First-principles data

At the r²SCAN level, the (010) surface of Ca2Cu2Si in C2/c (11.0 Å film) shows a surface energy σ of 0.91 J m⁻².

According to r²SCAN, I substituting for Te (next to 1 Hg, 1 Mg and 2 Zn) in Mg2HgZnTe4 in Pm (1 in 16) has a length of lattice vector a of 7.847 angstrom, a b of 4.602 angstrom, a c of 7.878 angstrom, a mean distance between the dopant and its 4 nearest neighbours of 3.096 angstrom and a relative change in volume per atom of 2.124 %.

According to GGA-PBEsol, the (110) surface of V3GaC in Cmcm (5.7 Å film) has a WF of 3.76 eV.

At the GGA-PBEsol level, tetragonal ZrTiGe in I4/mmm shows a heat of formation of -0.81 eV/atom.

At the LDA level, gamma-H₄NI shows a direction-averaged hole mass mh (harmonic mean) of 1.135 m_0.

According to r²SCAN, the (1 1 0) surface plane of tetragonal ordered W₀.₅Mo₀.₅Al in P4mm (6.8 Å film) has a WF of 4.59 eV.

At the EAM (force field) level, WPt3 in P63/mmc shows a V/N of 16.0 Å³/atom.

At the HSE level, the neutral F vacancy (3-fold site) in orthorhombic AgNi₂GaF₈ in Cmmm (24-atom cell) shows a calculated maximum gap around the Fermi energy of 1.464 eV, a calculated energy separation between the highest filled and lowest empty states of 1.037 eV, a net spin magnetization integrated over the cell of 7 μB and a maximum local spin moment of 1.794 μB.